Calculated properties

At the optB88-vdW level, cubic Cs2AgInBr6 shows a heat of formation of -1.50 eV atom⁻¹. At the PET-OMat-S (machine-learned potential) level, InBSb2 (R3m) shows a heat of formation of 0.42 eV atom⁻¹.